- tetragonal Rb₂KInF₆: HSE06 electronic permittivity 1.99, refractive index 1.41, birefringence 0.008, reflectance below the gap 0.029, electronic polarisability 11.0 Å³ per formula unit
- trigonal AlAsO₄ (aluminum arsenate) in P3₁21, no. 152: HSE06 electronic permittivity 2.49, refractive index 1.58, birefringence 0.013, reflectance below the gap 0.050, electronic polarisability 6.53 Å³ per formula unit [lab value: refractive index 1.596 (trigonal, at 589.6 nm)]
- orthorhombic K₄ZnBi₂ in C222₁, no. 20: r2SCAN and r2SCAN+rVV10 electronic permittivity 6.43, refractive index 2.54, birefringence 0.629, reflectance below the gap 0.189, electronic polarisability 42.9 Å³ per formula unit, highest polar longitudinal frequency 261 cm-1
- LuMoO4Br in P-1: r²SCAN electronic permittivity 3.87, ionic permittivity 6.15, refractive index 1.97, birefringence 0.090, reflectance below the gap 0.106, electronic polarisability 14.0 Å³ per formula unit
- trigonal HgGeSe in P3m1, no. 156: r2SCAN and r2SCAN+rVV10 electronic permittivity 10.9, ionic permittivity 1.82, refractive index 3.30, birefringence 0.124, reflectance below the gap 0.286, electronic polarisability 15.0 Å³ per formula unit
- triclinic CaSi₂B₂O₈ in P1̄, no. 2: HSE06 electronic permittivity 3.13, refractive index 1.77, birefringence 0.015, reflectance below the gap 0.077, electronic polarisability 10.7 Å³ per formula unit [lab value: CaSi2B2O8 (danburite): refractive index 1.63 (at 589 nm, single value); CaSi2B2O8 (danburite, Pnma): size of the birefringence 0.006 (single crystal, at 589 nm, approximate, yellow natural gem)]
- monoclinic C₁₂H₁₄CuN₄O₅ in C2, no. 5: HSE06 electronic permittivity 2.81, refractive index 1.68, birefringence 0.201, reflectance below the gap 0.064, electronic polarisability 29.5 Å³ per formula unit
- orthorhombic BaSn₂S₅ in Pccn, no. 56: r2SCAN and r2SCAN+rVV10 electronic permittivity 6.21, ionic permittivity 5.90, refractive index 2.49, birefringence 0.216, reflectance below the gap 0.182, electronic polarisability 30.7 Å³ per formula unit
- monoclinic Ca₄Hf₄O₁₁ in Pm, no. 6: r²SCAN electronic permittivity 5.19, ionic permittivity 28.7, refractive index 2.28, birefringence 0.080, reflectance below the gap 0.152, electronic polarisability 35.4 Å³ per formula unit
- MgIn2Se4 in R-3m: r2SCAN and r2SCAN+rVV10 electronic permittivity 6.34, ionic permittivity 3.99, refractive index 2.52, birefringence 0.044, reflectance below the gap 0.186, electronic polarisability 29.0 Å³ per formula unit
- monoclinic Ge₃SeS₂ in P2₁/m, no. 11: r2SCAN and r2SCAN+rVV10 electronic permittivity 12.7, ionic permittivity 12.2, refractive index 3.56, birefringence 0.480, reflectance below the gap 0.315, electronic polarisability 24.7 Å³ per formula unit
- pyrochlore mercury pyroantimonate: HSE06 electronic permittivity 4.54, refractive index 2.13, birefringence 0.000, reflectance below the gap 0.130, electronic polarisability 18.1 Å³ per formula unit
- rhombohedral KNdS₂ in R3̄m, no. 166: HSE06 electronic permittivity 4.42, refractive index 2.10, birefringence 0.258, reflectance below the gap 0.126, electronic polarisability 13.9 Å³ per formula unit
- monoclinic Sn₃(PO₄)₂ (tin(II) phosphate) in P2₁/c, no. 14: r²SCAN electronic permittivity 3.32, ionic permittivity 4.80, refractive index 1.82, birefringence 0.041, reflectance below the gap 0.085, electronic polarisability 23.4 Å³ per formula unit
- tetragonal Zn₂GeS₄ in I4̄2m, no. 121: r²SCAN electronic permittivity 5.45, ionic permittivity 2.89, refractive index 2.33, birefringence 0.045, reflectance below the gap 0.160, electronic polarisability 21.2 Å³ per formula unit
- Ga2Se2S in Cc: HSE06 electronic permittivity 5.96, refractive index 2.44, birefringence 0.100, reflectance below the gap 0.176, electronic polarisability 18.2 Å³ per formula unit
- trigonal CaMgCoF₆ in P3̄1c, no. 163: r2SCAN+U and HSE06 electronic permittivity 2.06, ionic permittivity 3.86, refractive index 1.44, birefringence 0.021, reflectance below the gap 0.032, electronic polarisability 7.18 Å³ per formula unit
- rhombohedral Ba₃Ir₂O₉ in R3̄c, no. 167: r2SCAN and HSE06 electronic permittivity 4.90, ionic permittivity 11.9, refractive index 2.21, birefringence 0.154, reflectance below the gap 0.143, electronic polarisability 27.6 Å³ per formula unit
- IOF3 in P212121: r2SCAN and r2SCAN+rVV10 electronic permittivity 2.96, ionic permittivity 4.95, refractive index 1.72, birefringence 0.092, reflectance below the gap 0.070, electronic polarisability 6.99 Å³ per formula unit
- trigonal SrRhTeO₆ in P312, no. 149: r2SCAN and HSE06 electronic permittivity 4.10, ionic permittivity 5.81, refractive index 2.03, birefringence 0.414, reflectance below the gap 0.115, electronic polarisability 15.4 Å³ per formula unit
- monoclinic TiSn₆F₁₆ in C2/c, no. 15: HSE06 electronic permittivity 3.13, refractive index 1.77, birefringence 0.054, reflectance below the gap 0.077, electronic polarisability 36.4 Å³ per formula unit
- monoclinic C₄H₁₀Hg₂O₆P₂ in P2₁/c, no. 14: HSE06 electronic permittivity 3.03, refractive index 1.74, birefringence 0.159, reflectance below the gap 0.073, electronic polarisability 23.7 Å³ per formula unit
- orthorhombic Sr₄CrRuO₈ in Cmmm, no. 65: r2SCAN+U and HSE06 electronic permittivity 5.10, ionic permittivity 11.3, refractive index 2.26, birefringence 0.235, reflectance below the gap 0.149, electronic polarisability 25.9 Å³ per formula unit
- monoclinic Pb₂(PO₄)I in P2₁/c, no. 14: HSE06 electronic permittivity 4.23, refractive index 2.06, birefringence 0.133, reflectance below the gap 0.120, electronic polarisability 20.1 Å³ per formula unit